Simulation summary

| Compound | Symmetry | Case | Method | Remark | Result |
|---|---|---|---|---|---|
| orthorhombic Ba₂MgAs₂ | Cmc2₁ | La_Ba, site 4a at 0 0.04 0, in the growth that favours it most | r²SCAN+rVV10 with HSE06 band edges | - | formation energy (charge +1, Fermi level at VBM) -0.92 eV; formation energy (charge 0, Fermi level at VBM) 0.51 eV |
| monoclinic germanium phosphide | - | O_P, site 4i at 0.34 0 0.32 | r²SCAN+rVV10 with HSE06 band edges | further charges may be stable | (+/-) defect level above the top of the valence band 0.28 eV; (+/-) defect level below the bottom of the conduction band 0.83 eV |